Crystal, Symmetry, System, Method, Formation energy [eV/atom]
Ga₄Ge₃, P4̄m2, -, DFT-r2SCAN, 0.08
InTa₃N₆, C2/m, spin-unpolarized, DFT-r2SCAN, -0.95
MnAl₂Ge₂, P3̄m1, -, DFT-r2SCAN, 0.01
LiAsSe₂, Pc, -, r²SCAN+rVV10, -0.64
niobium dioxyfluoride, Cc, -, DFT-r2SCAN, -3.06
Sc₄B, R3̄m, -, DFT-r2SCAN, -0.21
ordered Sn₀.₂₅Ge₀.₅Si₀.₂₅, C2/c, -, DFT-r2SCAN, 0.08
Mn₂NbSi, Fm3̄m, -, DFT-r2SCAN, -0.23